[r²SCAN+rVV10] hydrogen-terminated silicon (110) with one Si-H bond per top-layer atom, etch step (*Si)(*SiH)2SiCl + HCl(g) → (*Si)(*SiH)SiCl2 + *SiH2 (HCl breaking the Si-Si chain bond), 1.25 nm² cell: ZPE(TS) − ZPE(adsorbed reactant) = -0.03 eV, ZPE correction to ETS (referenced to the separated reactants) = 0.00 eV, zero-point energy correction to the adsorption energy prior to reaction = 0.03 eV, ZPE correction to the reaction energy (separated reactants → product) = 0.07 eV
[r²SCAN+rVV10] hydroxylated α-cristobalite SiO2(101) with 4.9 single silanols per nm², reaction O-InMe2* + O3 → O-InMe(OOOMe)* (oxidant's insertion; following O-H* + InMe3 → O-InMe2* + CH4; the grafted In is bonded to one O and one OH of the surface), 1.63 nm² cell (remark: the surface has already gained unpaired spins): zero-point correction to Ea from the adsorbed state = 0.00 eV, ZPE correction to the adsorption energy of the unreacted adsorbed state = -0.03 eV